indium zinc oxide (amorphous, 2 In per 1 Zn), In atom (bonded to 6 O; 3.76 Å from the defect) at an O vacancy (charge 0; the missing O was bonded to 3 In; nearest metals In at 1.7 Å, In at 2.3 Å, In at 2.5 Å, In at 3.0 Å and In at 3.2 Å) by LAK on r²SCAN geometries (remark: such values missed their lab check, which had only other elements; a learned potential made the glass; the structure isn't a minimum in HSE06) -> quadrupole coupling C_Q of ¹¹⁵In 138 MHz
In-Ga-Zn oxide (amorphous, 1:1:2 metal atomic ratio), O atom (bonded to 1 In, 1 Ga and 2 Zn; 3.13 Å from the defect) at an O vacancy holding one H (charge +1; as H on metal; the missing O was bonded to 2 In and 2 Zn; nearest metals Zn at 1.7 Å, In at 2.2 Å, In at 2.5 Å, Zn at 2.7 Å and Ga at 3.2 Å) by DFT-r2SCAN (remark: such values missed their lab check; a learned potential made the glass) -> quadrupole coupling C_Q of ¹⁷O 1.81 MHz, field-gradient asymmetry η 0.84
interstitial O near the interface of amorphous HfO2 on amorphous SiO2, 2.1 Å into the amorphous HfO2 from interface 2, bonded to 1 Hf + 1 Si at charge 0, bonded to 2 Hf + 1 Si at charge -2 by DFT-HSE06 (remark: one site in one model; its depth differs with its charge) -> net spin moment (charge state -2) 0.00 μB, length of the O atom's shortest bond, to Si (charge state -2) 1.616 Å, intrinsic atomic orbital (IAO) charge of the O atom (charge state -2) -0.85 e
(2×1)-reconstructed Si(100) surface with each dimer atom capped by a single F, etch step (*O)(*Si)(*SiF)SiF + F2(g) → (*O)(*Si)SiF2 + *SiF2 (F2 breaking the Si-Si dimer bond; O inserted in one of its back bonds), 1.18 nm² cell by HSE06-D3(BJ)//r²SCAN+rVV10 (remark: not checked against measurements) -> reaction energy (from the separated reactants to the product) -8.62 eV
hexacoordinate site on the (100) face of ScF3, reaction Sc* + F* + CH3OH(g) → Sc(OCH3)* + HF(g) at a top Sc atom (originally bonded to 6 F), 1.62 nm² cell by r²SCAN+rVV10 (remark: not checked against measurements) -> reaction energy of the ligand's uptake 0.32 eV
tetragonal polymorph of HfO2 (P42/nmc) with 3.12% of its cation sites taken by Sr and 6.25% by Ta, stress-free, one quasi-random Hf29Ta2SrO64 cell by DFT (LDA) (remark: the same calculation in r2SCAN+rVV10 missed its lab check; the tetragonal cell is distorted, and is tetragonal only on average) -> energy relative to the polar Pca21 phase 40.9 meV per formula unit
AlN (wurtzite), Y content 33.3% of cation sites, (0001) film at +2% biaxial strain, one quasi-random Al32Y16N48 cell, uniform polarization reversal through the layered hexagonal structure by r²SCAN+rVV10 (remark: this method missed its lab check; real films switch at far lower fields) -> intrinsic coercive field from the path's steepest slope (forward) 23.1 MV/cm, intrinsic coercive field from the path's steepest slope (backward) 23.5 MV/cm
indium gallium oxide (amorphous, 1 In per 2 Ga), Ga atom (with a share of the trapped electrons; neighbours O at 1.86, 1.89 and 1.91 Å; nearest metal Ga at 2.67 Å; 1.63 Å from the defect) at an O vacancy (charge 0; the missing O was bonded to 3 Ga; nearest metals Ga at 1.6 Å, Ga at 1.7 Å, Ga at 2.3 Å, Ga at 2.9 Å and Ga at 3.1 Å) by HSE06 on r²SCAN geometries (remark: such values missed their lab check; a learned potential made the glass) -> quadrupole coupling C_Q of ⁷¹Ga -12.0 MHz, field-gradient asymmetry η 0.52
Mo (Im-3m), Ru-O pair (Ru on Mo's site and interstitial O), 108-site supercell, 2.75 Å apart, sharing no host neighbours, O beside 5 Mo by PBEsol on rescaled r²SCAN geometries (remark: not checked against measurements; the interaction reaches far, so further shells and periodic images may matter) -> binding energy (positive if they attract) 0.192 eV
Ge, tin at a substitutional site adjacent to nitrogen at a substitutional site, net spin 0 μB at charge +1 and 1 μB at charge 0 by HISS (remark: from an extrapolated curve; such barriers missed their lab check, and real ones can be far lower) -> classical capture barrier from the configuration-coordinate curves (electron capture at charge +1) 1.90 eV
clean Co(0001), O atom (in C11H10Co2O5; bonded to C, and to Co of the surface; one of 3 alike) of the adsorbed product of the step CCTBA → CO* + C11H10Co2O5* (CCTBA dissociates at its Co-C bond), coverage 1.19 per nm² by PBEsol ΔSCF on r²SCAN+rVV10 geometries (remark: its lab check passed, but had no case like this; the product may have lower forms) -> core-level O 1s binding energy (from the Fermi level, calibrated to one measured line) 531.15 eV
SiO2/4H-SiC (polar faces), C atom (bonded to 1 C at 1.51 Å and 3 Si at 1.94 to 1.98 Å; 1.6 Å from the defect's centre; 6.3 Å into the 4H-SiC from the interface at the Si face (0001) of 4H-SiC) at a Si vacancy (charge +2; 5.8 Å into the 4H-SiC from the interface at the Si face (0001) of 4H-SiC) in a stack by PBEsol ΔSCF on HSE06 geometries (remark: atoms' shifts narrowly missed their lab check; one small model of the interface; atoms move off their sites) -> core-level C 1s binding-energy shift (relative to the same atom without the defect) 1.68 eV, initial-state part of the C 1s shift (relative to the same atom without the defect) 1.86 eV, final-state (screening) part of the C 1s shift (relative to the same atom without the defect) -0.18 eV
hydroxylated wurtzite ZnO(0001) with a bridging OH density of 5.6 × 10¹⁴ cm⁻², surface O atom (bonded to 2 H and Zn; donating 2 H bonds to O; 0.7 Å above the adsorbate-free surface's top heavy atom) beside intact adsorbed Mo(CO)6, coverage 0.92 per nm² by r²SCAN on r²SCAN+rVV10 geometries (remark: the slab has an unscreened polarization field; a bond of the surface opens) -> Bader charge of O (ground state) -1.33 e, Bader charge of O (with the core hole, counting its charge) -1.02 e
cubic RuSi (Pm-3m), rhenium-on-silicon substitution by optB86b-vdW on r²SCAN geometries (remark: not checked against measurements; may not be converged with the cell's size) -> solution energy (against bulk Re and bulk Si) 3.56 eV
sapphire (Al2O3), cobalt-on-aluminum substitution, net spin 3 μB at charge -1 and 2 μB at charge -2 by DD-r²SCAN (remark: such values missed their lab check) -> relaxation energy (charge -1, from the geometry of charge -2) 1.19 eV, Huang Rhys factor (charge -1, from the geometry of charge -2) 14, effective phonon energy (charge -1, along the -1/-2 configuration coordinate) 75 meV, relaxation energy (charge -2, from the geometry of charge -1) 1.14 eV, Huang Rhys factor (charge -2, from the geometry of charge -1) 14, effective phonon energy (charge -2, along the -1/-2 configuration coordinate) 71 meV
reaction Zr(CH3)2Cp2* → Zr(CH2)(CH3)Cp2* + H* on Al-terminated D023-ZrAl3(110) by RPBE//rev-vdW-DF2 (remark: the barrier may be too low, as DFT didn't follow the whole path; the reactant is unbound in this method, so this means little) -> activation barrier from the adsorbed reactant 1.12 eV
PtF6 + HI → PtF5I + HF (gas-phase protonolysis) by transition-state theory with Eckart tunneling on ωB97M-V//ωB97X-D3(BJ) (remark: this method missed its lab check on rates; in ωB97M-V at 300 °C it's limited by collisions, so only an upper bound; one step's saddle wasn't found in DFT; overstated, as the saddle lies below the reactants; strong spin-orbit coupling is left out) -> log10 of the rate constant in cm³ molecule⁻¹ s⁻¹ (100 °C, high-pressure limit) -9.6, log10 of the rate constant in cm³ molecule⁻¹ s⁻¹ (200 °C, high-pressure limit) -9.6, log10 of the rate constant in cm³ molecule⁻¹ s⁻¹ (300 °C, high-pressure limit) -9.5, log10 of the rate constant in cm³ molecule⁻¹ s⁻¹ (400 °C, high-pressure limit) -9.5
layered hexagonal (held flat) Al0.75Sc0.25N with Mg on 4.17% of the cation sites and Si on 4.17% of the cation sites, stress-free, one quasi-random Al32Sc12Si2Mg2N48 cell by DFT-r2SCAN (remark: not checked against measurements) -> energy relative to the wurtzite phase 126.4 meV per formula unit
(OH + H)/AlN(10-10) at full coverage (one OH atop each surface Al, one H atop each surface N), band of the bend of OH bonded to Al (mixed with the Al-O stretch of OH bonded to Al; one mode per cell) at the reacting site after the step O-H* + Hf(NMe2)4 → O-Hf(NMe2)3* + HNMe2, 0.9 nm² cell by DFT-PBEsol (remark: the product may have lower forms) -> harmonic wavenumber 692 cm-1
non-polar o-HfO2 (Pbcn) containing Sr on 3.12% of the cation sites, charge-balancing vacancies on 1.56% of the O sites and excess uncompensated vacancies on 1.56% of the O sites, stress-free, one quasi-random Hf31SrO62 cell by HSE06 on r²SCAN+rVV10 geometries (remark: not checked against measurements) -> computed band gap (counting any defect levels) 2.45 eV
clean (110) surface of AlSb, reaction Zn(C2H5)2(g) → ZnC2H5* + C2H5* (dissociative adsorption; ZnC2H5 goes to the Sb atom and C2H5 to the Al atom) at two bonded surface atoms (bare Al and bare Sb), 1.61 nm² cell by r²SCAN+rVV10 (remark: this method missed its lab check on barriers; no saddle was found; the barrier from the intact adsorbed state is unknown) -> activation barrier (from the start of the path) 0.00 eV
ZnSnO3 (amorphous), reaction Zn-O + H2 → Zn-H + H-O of one molecule with one Zn-O bond, at one 1.88 Å bond picked for a low product, with the attacked Zn bonded to 4 O, and the leaving O to 3 Zn at angles of 97° and 101° to the bond by r²SCAN on r²SCAN+rVV10 geometries (remark: the same calculation in r2SCAN+rVV10 missed its lab check on reaction energies; a learned potential made the glass; other bonds change too; the search is unsure in glasses with a metal; reducing the cations instead may be far more favourable; the molecule falls apart with no barrier) -> reaction energy (from the free gas and the empty glass, negative if favourable) 0.35 eV
GaN, boron-on-gallium substitution adjacent to an arsenic-on-nitrogen substitution, charge +1, spin 1/2, about Cs symmetry, nucleus: Ga with 4 N at 1.95 to 2.10 Å, 3.12 Å from the atom with the most spin by DD-PBE0 on HSE06 geometries -> quadrupole coupling eQVzz/h of ⁶⁹Ga 21.1 MHz, net spin on the atom (in its Voronoi cell) 0.000 electrons
4H-SiC, vanadium-on-silicon substitution adjacent to a chlorine-on-carbon substitution, 4H polytype, charge +1, spin 3/2, on the quasi-cubic site of C and the quasi-cubic site of Si, about Cs symmetry, nucleus: C with 4 Si at 1.87 to 1.89 Å, 5.9 Å from the atom with the most spin by DFT-HSE06 -> isotropic ¹³C hyperfine coupling a 9.69 MHz, axial ¹³C hyperfine coupling b (A∥ = a + 2b) 0.46 MHz, net spin on the atom (in its Voronoi cell) 0.027 electrons, net s spin on the atom (in its PAW sphere) 0.004 electrons, net p spin on the atom (in its PAW sphere) 0.004 electrons
cation-codoped polar orthorhombic Hf0.5Zr0.5O2 containing La (6.25% of cation sites) and W (3.12% of cation sites), stress-free, one quasi-random Zr15Hf14La2WO64 cell, uniform polarization reversal with the polar and spacer layers swapping roles by DFT-r2SCAN (remark: not checked against measurements) -> switching barrier 34.4 meV per formula unit, energy of the reversed state relative to the start, with the dopants left in place 3.2 meV per formula unit, spontaneous polarization (half the charge switched along c) 49.0 μC/cm²
surface reaction Ir(CH2CHCH2)3(ads) + H(ads) → Ir(CH2CHCH2)2(ads) + CH3CHCH2(ads) on Ir(100) by RPBE//rev-vdW-DF2 (remark: only an estimate, as no saddle converged) -> activation barrier from the separately adsorbed reactants 0.33 eV
Pt(CO) adsorbed on Si-terminated PtSi(011) (axes b < a < c) precovered with 12.7 Pt per nm², 1.58 nm² cell by rev-vdW-DF2 (remark: this method missed its lab check on clean surfaces; the surface itself rearranges; the layer rearranges into a lower form than its reference; the layer is metastable) -> formation energy (against Pt(s), CH4(g), H2O(g) and H2(g)) 1.07 eV, change in adsorption energy from the clean surface (positive if weaker) -0.12 eV
GaAs, arsenic vacancy adjacent to a magnesium-on-gallium substitution, charge +1, spin 1/2, about C3v symmetry, nucleus: As with 4 Ga at 2.44 to 2.47 Å, 6.01 Å from the atom with the most spin, mean of 3 alike by PBEsol on HSE06 geometries (remark: this charge is never the stable one; not fully relaxed) -> net spin on the atom (in its Voronoi cell) 0.009 electrons
indium zinc oxide (amorphous, 1 In per 2 Zn), Zn atom (bonded to 4 O at 1.95 to 2.09 Å), defect-free, quenched sample 3 by HSE06 on r²SCAN geometries (remark: such values missed their lab check; a learned potential made the glass) -> quadrupole coupling C_Q of ⁶⁷Zn 22.4 MHz
decomposition of surface-bound CH3CH(CH3)OH to surface-bound CH3C(CH3)OH and H on Rh(111) with 3.0 coadsorbed CH2CHCH2 per nm², 1.01 nm² cell by RPBE//rev-vdW-DF2 (remark: the reactant is unbound in this method, so this means little) -> activation barrier from the adsorbed reactant 1.75 eV
(0001) face of α-quartz SiO2 bearing 9.7 geminal Si–OH per nm², after 5.6 HCl per nm² were added, one impact of a neutral 25 eV Ar atom, incident along the normal, on a line that passes 1.41 Å from Cl 2.6 Å above the top and 1.92 Å from H 2.7 Å above the top, slab at 0 K, at the moment of the greatest force on the projectile by r²SCAN molecular dynamics (remark: the total energy wasn't well conserved; one trajectory, not a mean) -> kinetic energy of the projectile 17.08 eV
interstitial H in amorphous In-Si-Zn oxide (In:Si:Zn = 3:1:2), 145-atom sample no. 1 by HSE06 + transition-state theory with r²SCAN prefactors (remark: a learned potential made the glass; the activation energy is too high, to judge by measurements on In-Ga-Zn oxides) -> activation energy of the defect's diffusivity (charge +1, 100 to 400 °C) 1.28 eV, log10 of the diffusivity's Arrhenius prefactor in cm²/s (charge +1, 100 to 400 °C) -1.4